r2SCAN predicts that substitutional scandium on the hafnium site complexed with a lithium interstitial in baddeleyite-type hafnium oxide (charge state 0) (remark: such values missed their lab check) has an O 1s binding energy shift relative to defect-free bulk in the initial-state approximation (single atom 3.2 Å from the defect centre) of -0.13 eV, an O 1s binding energy shift relative to defect-free bulk in the initial-state approximation (single atom 3.6 Å from the defect centre) of 0.00 eV and an O 1s binding energy shift relative to defect-free bulk in the initial-state approximation (single atom 5.4 Å from the defect centre) of 0.14 eV.
r2SCAN predicts that the defect formed when C substituted on the Al site rearranges in Al4Ca [I4/mmm, no. 139] (initially on the 4d Al site) (remark: a host atom left its site as it relaxed; may depend on the cell's size) has a relaxation volume in a 180-site supercell of -14.2 Å3, a minimum interatomic distance between the defect atom and Al of 1.96 Å and a relaxation displacement of the C defect atom away from the site where it began of 1.37 Å.
r2SCAN gives an O atom (bonded to 3 In and 1 Zn; 3.18 Å from the defect) at an O vacancy (charge +2; the missing O was bonded to 3 In and 1 Zn; nearest metals Zn at 2.0 Å, In at 2.4 Å, In at 2.5 Å, In at 2.6 Å and In at 3.3 Å) in indium zinc oxide (amorphous, 2 In per 1 Zn) (remark: not checked against measurements; a learned potential made the glass; without the cell's charged background, about 0.2 eV higher per unit of positive charge; with the core hole its sign may differ) an initial-state O 1s core-level binding energy shift relative to the O average in the defect-free film of 0.16 eV and an initial-state O 1s core-level binding energy shift relative to the same atom in the defect-free structure of 0.09 eV.
r2SCAN gives interstitial N in HfZrO4 [Pc] (net spin 1 μB at charge 0 and 0 μB at charge -1) (remark: this method missed its lab check) an ε(-/0) − Ev of 1.87 eV and an Ec − ε(-/0) of 2.60 eV.
r2SCAN gives trimolybdenum silicide [Pm-3n, no. 223] (Cr3Si-type, uniaxial tension along [111], other stress components relaxed) a true tensile stress at 15% strain of 30.6 GPa, a true tensile stress at 17.5% strain of 32.3 GPa, a true tensile stress at 20% strain of 32.8 GPa, a true tensile stress at 22.5% strain of 32.2 GPa and a true tensile stress at 25% strain of 30.6 GPa.
r2SCAN gives polar orthorhombic (Pca21) ZrO2 with Al on 6.25% of the cation sites and Ta on 6.25% of the cation sites ((001) film at 0% biaxial strain, one quasi-random Zr28Al2Ta2O64 cell) (remark: not checked against measurements) a theoretical electronic band gap (counting any defect levels) of 4.2 eV.
DD-r²SCAN gives sulfur on a lattice site complexed with zinc on a lattice site in silicon (total magnetization (μB): 1 for q = +1, 0 for q = 0) (remark: such values missed their lab check) an effective vibrational energy ħΩ of the charge +1 state along the +1/0 configuration coordinate of 23 meV, an energy released on relaxing charge state 0 from the equilibrium geometry of charge state +1 to its own of 0.12 eV, a HR factor, q = 0, starting at the q = +1 geometry of 4.4, an effective vibrational energy ħΩ of the charge 0 state along the +1/0 configuration coordinate of 27 meV and a FWHM at 0 K of the luminescence from electron capture by a centre of charge +1 of 0.14 eV.
optB88-vdW//rev-vdW-DF2 predicts that the reaction HfF4(g) + 4 SiH2Cl2(g) → HfSi2(s) + 2 SiF2(g) + 8 HCl(g) (remark: this method missed its lab check, putting depositions too far uphill) has a ΔE_rxn (electronic) of 9.10 eV, a Gibbs free energy change at 200 °C for gaseous reactants and products each at 1 bar of 5.85 eV, a Gibbs free energy change at 300 °C for gaseous reactants and products each at 1 bar of 5.22 eV and a Gibbs free energy change at 400 °C for gaseous reactants and products each at 1 bar of 4.59 eV.